formula, space group, case, method, result
GaAlN2, P-4m2, "(100) surface, 4.7 Å film", PBE0@PBE, theoretical electronic band gap 3.34 eV
NiFeV6, Pm-3, -, AM05, N(E) within ~0.4 eV of EF 0.980 states/eV per atom
Al2Sc3N5, C2/m, "neutral helium interstitial, supercell of 30 atoms", DFT (r2SCAN), greatest distance moved by any host atom 0.116 Å
magnesium aluminum hydride, P-3m1, "2D form, 1 layer thick", DFT (r2SCAN), theoretical smallest direct gap 5.494 eV